DFT results

Task: estimate the r2SCAN meta-GGA result for G-La2Si2O7.
Answer: G-modulus 41 GPa and modulus of elasticity 107 GPa

Q: What does r2SCAN meta-GGA give for the (001) surface plane of ordered HfGe0.5Si1.5 [Amm2]?
A: The surface formation energy is 1.9 J/m2.

Q: What does r2SCAN meta-GGA give for the (331) surface plane of Pd6Mg2B [Fm-3m]?
A: The surface formation energy is 1.7 J/m2.

Q: What does r2SCAN meta-GGA give for Tm3Sc2Ru2 [C2/c] (remark: 4f moments left out)?
A: The magnetic moment is 0.0 μB/atom.

Q: What does HSE06 hybrid DFT give for CoMnSnF6 [R3]?
A: The average volume per atom is 16 Å³ per atom.

Q: What does r2SCAN+rVV10 give for Cu2TlTe2 [I4/mmm]?
A: The E_f is -0.2 eV atom⁻¹.
Experiment gives Cu2TlTe2 (I4/mmm) a formation enthalpy of -92 kJ/mol (298 K, EMF).

Q: What does r2SCAN meta-GGA give for SnO [P213] (remark: with most of the surface rearranged)?
A: The weighted surface energy of the Wulff shape is 0.39 J/m2, the equilibrium crystal shape (ECS) flatness is 1, the Wulff shape elongation is 1, the sphericity (Wulff construction) is 0.95 and the E_f of a 5 nm nanoparticle is -1.199 eV atom⁻¹.

Q: What does r2SCAN meta-GGA give for the (101) surface plane of RhMg2LiF8 [P-421m]?
A: The surface formation energy is 0.8 J/m2.

Q: What does DFT (PBEsol) give for Al2Zr4N [Pmma]?
A: The magnetic moment is 0.0 μB/atom.

Task: estimate the r2SCAN+rVV10 result for Ag3TaSe4 [I-42m].
Answer: magnetic moment 0.0 μB/atom

Q: What does r2SCAN meta-GGA give for the (101) surface of Ba3ZnO4 [Pmm2]?
A: The surface formation energy is 0.5 J/m2.

Task: estimate the r2SCAN+rVV10 result for interstitial Ag in Mg4Cd10SnTe16 [Cm].
Answer: volume change on inserting one Ag atom 36.4 Å^3

Task: estimate the HSE06 hybrid DFT result for CaRb4Cl6 [R-3c].
Answer: calculated direct band gap 6.45 eV

Q: What does r2SCAN+rVV10 give for HgGeF6 [R-3]?
A: The mass per unit volume is 6.25 g cm⁻³, the signed distance to the hull of all other phases (positive above) is -81 meV/atom and the cohesive energy of the solid is 3.58 eV atom⁻¹.

Q: What does r2SCAN+rVV10 give for Ca8H16TeO15 [Cm]?
A: The average volume per atom is 12 Å³ per atom.

Q: What does r2SCAN meta-GGA give for the (01-14) surface plane of Al2Ga2Zn2Au3Pd3 [P-3m1] (remark: perhaps lowered by a distortion)?
A: The surface formation energy is 0.9 J/m2.